Computed values

gaseous TiBr2⁺, doublet, cation of: titanium dibromide by ωB97X-D3(BJ) -> harm. freq. (mode 1/3, ascending) 62 cm⁻¹, harm. freq. (mode 2/3, ascending) 361 cm⁻¹, harm. freq. (mode 3/3, ascending) 462 cm⁻¹
isolated neutral Xe–Hg atom pair, lowest state found, E(AB) − E(A) − E(B) by scalar-relativistic MP2 (remark: not checked against measurements) -> interaction potential at an internuclear distance of 0.45 Å 6409.0 eV, interaction potential at an internuclear distance of 0.5 Å 4659.5 eV, interaction potential at an internuclear distance of 0.6 Å 2623.5 eV, interaction potential at an internuclear distance of 0.7 Å 1528.2 eV, interaction potential at an internuclear distance of 0.8 Å 933.1 eV, interaction potential at an internuclear distance of 0.9 Å 590.1 eV
InN(0001) 2×2 (N adatoms, H-covered), reaction Mg(C5H5)2(g) + H* → MgC5H5* + C5H6(g) (exchange with a surface group; the molecule's C atom bonds to the surface group's H atom, and the rest of the molecule stays on the surface) at a surface N adatom, 1.30 nm² simulation cell by r2SCAN+rVV10 (remark: the saddle covers only a later part of the step) -> ΔZPE‡ (transition state minus adsorbed state) -0.13 eV, ZPE(TS) − ZPE(separated reactants) -0.12 eV
amorphous InGaZnO4 with a surface OH density of 6.9 nm⁻², surface Ga atom (bonded to 5 O; 2.1 Å below the adsorbate-free surface's top heavy atom) beside intact adsorbed InCl3, adsorbed at a surface density of 0.86 × 10¹⁴ per cm² by HSE06 ΔSCF on r2SCAN+rVV10 geometries (remark: its lab check passed, but had no case like this; one small patch, and a learned potential made the glass; the surface is metastable, as it has a lower form; partly dissociated, with a bond stretched by over 18%; a bond of the surface opens) -> Ga 2p3/2 core-level shift with respect to the substrate line 0.15 eV
hydroxylated m-ZrO2(-111) slab carrying 4.5 bridging OH per nm², reaction HfCp2Cl2 → Hf(C5H5)2Cl* + Cl* (HfCp2Cl2 = dichlorobis(cyclopentadienyl)hafnium), 10 Pa gas pressure, 1.33 nm² cell by transition-state theory on r2SCAN+rVV10 (remark: this method missed its lab check on sticking probabilities; includes a rearrangement of the surface) -> Arrhenius activation energy for reaction from the adsorbed state (250 °C) 0.10 eV, log10 of the first-order pre-exponential factor for reaction of the adsorbed species in s⁻¹ at 250 °C 12.3, log k (base 10, k in s⁻¹) for the surface reaction from the adsorbed state at 250 °C 11.4, log10(r_fwd / s⁻¹) per site at 250 °C, reverse reaction neglected 4.1
MoSi2 (I4/mmm) by r2SCAN (remark: not checked against measurements) -> bulk ballistic G/A along [1-10] (T = 300 K) 0.113 ×10¹⁵ S/m²
amorphous phase of In-Ga-Zn-O with 4:2:3 cation stoichiometry, O atom (neighbours Ga at 1.83 Å (which has 3 O), Zn at 2.17 Å (4 O), In at 2.21 Å (5 O), In at 2.22 Å (6 O); 3.08 Å from the defect) at an O vacancy (charge +1; the missing O was bonded to 1 In, 1 Ga and 2 Zn; nearest metals Ga at 1.7 Å, Zn at 2.1 Å, Zn at 2.2 Å, In at 2.4 Å and Zn at 3.5 Å) by LAK on r2SCAN geometries (remark: not checked against measurements; a learned potential made the glass; this form is never the stable one in HSE06) -> Fermi contact coupling A_iso of ¹⁷O -32.2 MHz, ¹⁷O hyperfine tensor eigenvalue closest to zero -21.0 MHz, ¹⁷O hyperfine coupling Ayy (intermediate-magnitude principal value) -21.2 MHz, ¹⁷O hyperfine principal value (largest in magnitude) -54.4 MHz
NH adsorbed on bare NiAl(110), coverage 1.08 per nm², intact by vdW-DF2 -> d_min(N_ads-Al_surf) 1.90 Å
α-cristobalite SiO2(101) with 4.9 single Si-OH groups per nm², reaction O-SiMe3* + OH → O-SiMe2(OH)* + Me (ligand's substitution by a radical; following O-H* + SiMe3(NMe2) → O-SiMe3* + HNMe2; the grafted Si is bonded to one O of the surface), 1.63 nm² simulation cell by transition-state theory on ωB97M-V//r2SCAN+rVV10 (remark: not checked against measurements; a barrierless path may exist; other bonds change too) -> lg(r/s⁻¹) per free surface site, gas → TS, 1 Torr, 100 °C 0.1, lg(r/s⁻¹) per free surface site, gas → TS, 1 Torr, 200 °C 0.6, lg(r/s⁻¹) per free surface site, gas → TS, 1 Torr, 300 °C 1.0, lg(r/s⁻¹) per free surface site, gas → TS, 1 Torr, 400 °C 1.3
an antiparallel bilayer of CdI2-type ZnCl2 on H-MoTe2 in AbA AcB stacking, sites lettered from the bottom, anions in capitals, strained to a common lattice by HSE06-D3(BJ) on r2SCAN+rVV10 geometries (remark: not checked against measurements; sensitive to the layer spacing, which this method didn't relax) -> total energy relative to the AbA BaC configuration 82.74 meV per unit cell
N on O's site in amorphous In-Ga-Zn oxide (In:Ga:Zn = 1:4:1), at an O site originally bonded to Ga at 1.81 Å, Ga at 1.87 Å, Zn at 1.94 Å by r2SCAN (remark: a learned potential made the glass; not checked against measurements, and a related check on crystals missed; a single hole may be bound too weakly; one site in one model) -> (+/0) defect level below the bottom of the conduction band 1.17 eV, (0/-) defect level below the bottom of the conduction band 0.74 eV, (+/0) defect level above the top of the valence band 0.72 eV, (0/-) defect level above the top of the valence band 1.14 eV
cubic Y2O3 (Ia-3), W on Y's site, on the 8a site with 6 O neighbours at a mean 2.28 Å by DD-RSH-CAM (remark: the carriers may be the host's own; a charge may not be stable) -> lowest stable charge state q -1 e